Mo2C (Pbcn), Cd on Mo's site by r2SCAN -> Cd Bader charge 0.44 e, magnetic moment on the Cd atom 0 Bohr magnetons, relaxation volume 4.4 Å^3, closest Cd-C contact 2.26 angstrom, closest Cd-Mo contact 2.83 angstrom
h-BN (P63/mmc), C on B's site next to a vacancy of N, at the measured lattice, charge 0, Cs symmetry, atom: the defect's C, with 2 N as neighbours by r2SCAN -> N–C–N bond angle 115 degrees
cubic Si (silicon) (#227), Zr_i at the undissociated 60° dislocation core, Burgers vector 1/2⟨110⟩, line along ⟨110⟩, glide plane (111), core structure: glide set, with a 5/7 ring and its core atoms paired along the line, one defect per 15.4 Å of line by HSE06 on r²SCAN geometries (remark: not checked against measurements) -> charge transition level ε(0/-1) in the bulk, relative to the VBM 1.07 eV
NH2/OH/NH-terminated a-Si2N2O (1.7, 3.4 and 3.4 groups/nm², respectively), etch step (*NH)2(*O)Si(OH) + HCl(g) → (*NH)2(*O)SiCl + H2O(g) (HCl replacing OH), at the Si that starts bonded to O at 1.62, O at 1.66, N at 1.70 and N at 1.73 Å, whose 1.62 Å bond breaks, 1.18 nm² cell by transition-state theory on RPBE//r²SCAN+rVV10 (remark: r2SCAN+rVV10 missed its lab check on barriers; its edge-sharing tetrahedra may be unusually reactive; one patch of a glass that a learned potential made; one site of one small amorphous model; the surface is metastable, as it has a lower form) -> log10 reaction rate (s⁻¹ per free site, from gas, 1 Torr, 250 °C) -11.7, log10 reaction rate (s⁻¹ per free site, from gas, 1 Torr, 600 °C) -5.8